clean NiSi(010) surface (indexed in Pnma with b as the shortest axis), I atom (bonded to Si of the surface) of intact adsorbed SiH2I2, adsorbed at an areal density of 0.89/nm²
functional: r²SCAN+rVV10
remark: the thin slab distorts; the surface is metastable, as it has a lower form; partly dissociated, with a bond stretched by over 18%; at best metastable, as a reacted form is lower
adsorbate–surface I–Si bond length: 2.62 angstrom
height above the topmost non-hydrogen atom of the adsorbate-free surface: 2.4 angstrom

biaxially strained H-covered Si(001)-(2×1), ε = −1.5%, reaction Si3H8(g) + H* → SiH3* + Si2H6(g) (exchange with a surface group; the molecule's Si atom gives one of its own H atoms to the leaving group, and takes the surface's) at a surface Si atom, in-plane supercell area 2.29 nm²
functional: transition-state theory on r²SCAN+rVV10
remark: not checked against measurements; a higher saddle may lie on the way
log10 of the rate constant in s⁻¹ from the adsorbed state at 800 °C: 4.1
log10 of the rate constant in s⁻¹ from the adsorbed state at 1000 °C: 5.5

CdTe (F-43m), interstitial Cu at the intrinsic stacking fault on (111), net charge +1 e
functional: HSE06 on r²SCAN geometries
remark: not checked against measurements
minimum segregation energy over sites in the planar fault, for the side of the polar fault on which the defect has the lower energy, negative if bound to the fault: -0.014 eV

reaction CpH* → (Cp)* + H* on Rh(111) precovered with 7.9 CO per nm², slab cell with a surface area of 1.01 nm²
functional: rev-vdW-DF2
remark: this method missed its lab check on clean surfaces' barriers; any barrier to entering the layer is left out
apparent activation barrier, referenced to the gas-phase reactant: -1.65 eV